First-principles data

compound; symmetry; functional; NN Co–I separation [Å]; NN U–I separation [Å]
triclinic CoUI6; P-1; r2SCAN+U+rVV10; 2.82; 2.99